We ran LAK ΔSCF on r2SCAN geometries on an O atom (neighbours Zn at 2.02 Å (which has 3 O), In at 2.14 Å (5 O), In at 2.26 Å (5 O), In at 2.30 Å (6 O); 2.39 Å from the defect) at an O vacancy holding one H (charge +1; as H on metal; the missing O was bonded to 1 In and 2 Zn; nearest metals Zn at 1.5 Å, Zn at 1.6 Å, In at 2.5 Å, Ga at 2.9 Å and Zn at 3.4 Å) in low-density amorphous structure of InGaZnO4 at 5.53 grams per cubic centimetre (remark: not checked against measurements; a learned potential made the glass; without the cell's charged background, about 0.2 eV higher per unit of positive charge) and found that its O 1s binding energy relative to the average for oxygen in the defect-free film is -0.27 eV.
When the gas-phase dissociative ionization e⁻ + As(NH2)2 → As(NH2)⁺ + NH2 + 2 e⁻ is calculated with r2SCAN-D4//ωB97X-D3(BJ) (remark: not checked against measurements), the thermochemical threshold at 0 K is 10.30 eV.
When SiHCl2* → SiCl2* + H* on the Si-terminated tetragonal MoSi2(112) surface is calculated with rev-vdW-DF2 (remark: not checked against measurements), the reaction energy with each species adsorbed separately is -0.25 eV.
We ran ωB97M-V/SMD//B3LYP-D4 on the aqueous cleavage of the Ge-Ge bond of Ge(GeH3)(OH)2-GeH3 (a cluster model of germanium) by water (helped by ethylenediamine) (microsolvated by 3 extra waters, 1 mol/L etchant, associative route) (remark: this method missed its lab check; ωB97M-V's barriers for Ge and SiGe are far above those from measured etch rates) and found that its Gibbs free energy barrier at 25 °C (largest rise from the reactants or any preceding minimum) is 92.8 kJ mol⁻¹, its decadic logarithm of the Eyring–Polanyi rate per bond in s⁻¹ at 25 °C with etchant at 1 mol dm⁻³ is -3.5 and its log10 of the dilute-limit bimolecular TST rate constant per bond in M⁻¹ s⁻¹ at 25 °C is -3.5.
We ran r2SCAN-D4//PBE0-D3(BJ) on the gas-phase reaction Sr(OAc)2 → Sr(OAc) + OAc (remark: not checked against measurements) and found that its bond dissociation enthalpy (BDE) at 298 K is 496.2 kJ mol⁻¹.
When Al impurity in hafnium in P6_3/mmc is calculated with PBEsol on r2SCAN geometries (remark: the same calculation in r2SCAN missed its lab check on differences between solutes), the equilibrium E_a for diffusion via vacancies, from the ground-state site is 3.39 eV.
We ran r2SCAN meta-GGA on oxygen-deficient monoclinic ZrO2 (P21/c) with Sr at a cation fraction of 6.25%, compensating vacancies at 3.12% of the oxygen positions and plane-by-plane dopant filling of contiguous cation planes normal to the polar cell's b axis (σ = 0, Zr30Sr2O62 supercell) (remark: not checked against measurements) and found that its relative energy with respect to the ferroelectric Pca2_1 phase is -21.8 meV per formula unit.
We ran r2SCAN+rVV10//rev-vdW-DF2 on CH3N_ads on molybdenum (321) (remark: the same calculation in rev-vdW-DF2 missed its lab check) and found that its formation energy (gas-phase references: CH4, NH3, H2) is -0.51 eV.
When the reaction Al* + 3 F* + 2 HCl(g) → Al vacancy + AlFCl2(g) + 2 HF(g) at a top Al atom (originally bonded to 3 F and 3 O) on fluorinated α-Al2O3(0001), with 10.2 F per nm² (in a rebuilt form of the surface, 1.37 nm² cell) is calculated with r2SCAN+rVV10 (remark: this method missed its lab check on which materials etch; the starting site has a lower form; the surface has many rebuilt forms, and lower ones may exist), the energy change of the overall reaction per etched atom is 5.16 eV.
We ran B3LYP-D4/C-PCM on the second intermediate in the aqueous cleavage of the In-O bond of In(OH)2(H2O)-OZn(OH)(H2O)2 (a cluster model of an oxide of In, Ga, Zn or Sn, such as IGZO or ITO) by H2O2 (keeping its O-O bond) (3 further explicit waters, etchant at 1 mol/L, a path on which the metal first binds the new group; at this point: with the bond whole and a new group other than water on the metal) and found that its indium–oxygen separation along the bond to the leaving group is 2.162 angstrom.
We ran HSE06 on r2SCAN geometries on a Ga atom (bonded to 4 O; 3.91 Å from the defect) at interstitial H (charge +1; as a hydroxyl; nearest metals In at 2.5 Å, Zn at 2.5 Å, In at 2.7 Å, In at 2.7 Å and Zn at 2.7 Å) in amorphous InGaZnO_x (In/Ga/Zn molar ratio 1/1/2) (remark: such values missed their lab check; a learned potential made the glass) and found that its ⁷¹Ga quadrupolar coupling constant C_Q is 25.0 MHz.
We ran HSE06 hybrid DFT on the Vac_{Zn}–N_{O} complex in zinc oxide (charge +1, spin 1, about C1 symmetry, nucleus: Zn with 3 O at 1.92 to 1.94 Å and 1 N at 2.16 Å, 2.16 Å from the atom with the most spin) and found that its quadrupole coupling constant of ⁶⁷Zn is 31.3 MHz, its quadrupole asymmetry parameter is 0.14, its atomic spin population (Voronoi partitioning) is 0.053 electrons, its net s-electron spin within the atom's projector augmented-wave sphere is 0.008 electrons, its net p-electron spin within the atom's projector augmented-wave sphere is 0.022 electrons and its N_d↑ − N_d↓ in the atom's PAW sphere is 0.016 electrons.